Computed values

Formula; Space group; Theory; Result
K₂NpPuS₄; P2/m, monoclinic; r2SCAN+rVV10; "m*_DOS (electrons) 6.4 m0; conduction-band effective DOS at 300 K 4.1e+20 per cm³; ΔE to next CB (same spin) 0.09 eV; energy separation to the opposite-spin conduction band minimum 0.86 eV; effective mass of a hole (m*h) 1.0 m0; density of states effective mass of holes 1.5 m0"
C₂₈H₁₈N₄O₂; P-1, triclinic; r2SCAN+rVV10 shifted to the HSE06 gap; "n at 589 nm along the indicatrix axis 45° from the crystallographic c axis 1.65; n (λ = 589 nm, E at 44° to b) 2.37; RI at 589 nm (vibration direction 49° from a) 3.95"